DFT results

## orthorhombic rubidium arsenide (Rb2As3) [No. 69]
r2SCAN+rVV10 shifted to the HSE06 gap results
absorption coefficient at 589 nm from direct transitions: 38 per μm